Calculations on the reaction Ga(CH3COO)* + Cl* + CH3COOH(g) → Ga(CH3COO)2* + HCl(g) at a top Ga atom (originally bonded to 3 N and 2 Cl) on GaN(0001):Cl (3 Cl per 4 top Ga) (1.05 nm² slab cell) with HSE06-D3(BJ)//r2SCAN+rVV10 (remark: not checked against measurements; a state may be metastable; the polar slab has an unscreened field) yield a ΔE_uptake of the ligand of 3.29 eV.

Calculations on the reaction Hf* + F* + HNMe2(g) → Hf(NMe2)* + HF(g) at the added Hf atom (originally bonded to 6 F) on HfF₄(100) surface with one added formula unit of HfF₄ (1.52 nm² slab cell) with ωB97M-V//r2SCAN+rVV10 (remark: not checked against measurements) yield a ΔE_uptake of the ligand of 0.78 eV.

Calculations on the reaction Co* + Hacnac(g) → Co(acnac)* + H* (on O) (acnac = 4-iminopent-2-en-2-olate) at a top Co atom (originally bonded to 5 O) on bare (100) facet of CoO (1.42 nm² slab cell) with rev-vdW-DF2//r2SCAN+rVV10 (remark: not checked against measurements; another spin state is close in energy; its electronic state is in doubt) yield a ΔE_uptake of the ligand of -1.20 eV.

With RPBE//r2SCAN+rVV10, we obtain for the reaction Hf* + DME(g) → Hf(DME)* (DME = 1,2-dimethoxyethane) at a top Hf atom (originally bonded to 6 F; already out on the surface, 6.3 Å from its lattice site) on fluorinated monoclinic HfO2(-111), with 18.3 F per nm² (in a rebuilt form of the surface, 1.31 nm² cell) (remark: not checked against measurements; includes a rearrangement of the surface; the surface has many rebuilt forms, and lower ones may exist; the surface is metastable, as it has a lower form) a ΔE_uptake of the ligand of -0.21 eV.

With HSE06-D3(BJ)//r2SCAN+rVV10, we obtain for the reaction PbBr* + F* + HBr(g) → PbBr2* + HF(g) at a top Pb atom (originally bonded to 7 F) on (111) crystal plane of beta-phase PbF₂, as a surface (1.35 nm² slab cell) (remark: not checked against measurements; may include a rearrangement of the surface) a ΔE_uptake of the ligand of -0.67 eV.

Calculations on the reaction Al* + F* + Sn(acac)2(g) → Al(acac)* + SnF(acac)(g) at a top Al atom (originally bonded to 6 F) on α-AlF3(01-12) at its sixfold site (1.92 nm² cell) with ωB97M-V//r2SCAN+rVV10 (remark: not checked against measurements) yield a ΔE_uptake of the ligand of -1.48 eV.

Calculations on the reaction Co* + Cl* + CH3OH(g) → Co(OCH3)* + HCl(g) at the added Co atom (originally bonded to 4 Cl) on CoCl₂(10-14) surface with one added formula unit of CoCl₂ (1.49 nm² slab cell) with HSE06-D3(BJ)//r2SCAN+rVV10 (remark: not checked against measurements) yield a ΔE_uptake of the ligand of 0.43 eV.

Calculations on the reaction Ga(NMe2)2* + F* + Ga(NMe2)3(g) → Ga(NMe2)3* + GaF(NMe2)2(g) at a top Ga atom (originally bonded to 6 F) on GaF₃(01-12) (6-fold coordinated site) (2.01 nm² slab cell) with rev-vdW-DF2//r2SCAN+rVV10 (remark: not checked against measurements; a state may be metastable) yield a ΔE_uptake of the ligand of -0.72 eV.

With ωB97M-V//r2SCAN+rVV10, we obtain for the reaction Hf(acac)2* + F* + Hacac(g) → Hf(acac)3* + HF(g) at a top Hf atom (originally bonded to 6 F) on HfF₄(-111) surface (1.78 nm² slab cell) (remark: not checked against measurements; a state may be metastable) a ΔE_uptake of the ligand of 0.39 eV.

With rev-vdW-DF2//r2SCAN+rVV10, we obtain for the reaction Ba* + PMe3(g) → Ba(PMe3)* at a top Ba atom (originally bonded to 7 F) on BaF₂(111) surface (1.48 nm² slab cell) (remark: not checked against measurements) a ΔE_uptake of the ligand of -0.46 eV.

With r2SCAN+rVV10, we obtain for the reaction ZrI3* + F* + HI(g) → ZrI4* + HF(g) at a top Zr atom (originally bonded to 6 F) on amorphous ZrF₄ (a-ZrF₄) (1.39 nm² slab cell) (remark: not checked against measurements; one site of one small amorphous model) a ΔE_uptake of the ligand of 0.95 eV.

Calculations on the reaction Mg(tfac)* + Cl* + Htfac(g) → Mg(tfac)2* + HCl(g) (tfac = trifluoroacetylacetonate) at a top Mg atom (originally bonded to 5 Cl) on MgCl2(10-14) (1.56 nm² cell) with rev-vdW-DF2//r2SCAN+rVV10 (remark: not checked against measurements) yield a ΔE_uptake of the ligand of -0.13 eV.

With RPBE//r2SCAN+rVV10, we obtain for the reaction La(NMe2)* + Cl* + HNMe2(g) → La(NMe2)2* + HCl(g) at a top La atom (originally bonded to 8 Cl) on LaCl₃(10-10) surface (1.96 nm² slab cell) (remark: not checked against measurements) a ΔE_uptake of the ligand of 1.87 eV.

With rev-vdW-DF2//r2SCAN+rVV10, we obtain for the reaction Cd* + CO(g) → Cd(CO)* at a top Cd atom (originally bonded to 7 F) on CdF₂(111) surface (1.50 nm² slab cell) (remark: not checked against measurements) a ΔE_uptake of the ligand of -0.32 eV.

With rev-vdW-DF2//r2SCAN+rVV10, we obtain for the reaction Fe* + F* + Hacac(g) → Fe(acac)* + HF(g) at a top Fe atom (originally bonded to 5 F) on (01-12) FeF₃ at the fivefold site (1.33 nm² slab cell) (remark: not checked against measurements) a ΔE_uptake of the ligand of -0.85 eV.

Calculations on the reaction Ti* + CH3SH(g) → Ti(SCH3)* + H* (on O) at a top Ti atom (originally bonded to 5 O) on bare rutile TiO2(110) (1.15 nm² cell) with RPBE//r2SCAN+rVV10 (remark: not checked against measurements; sensitive to the slab's thickness) yield a ΔE_uptake of the ligand of -0.16 eV.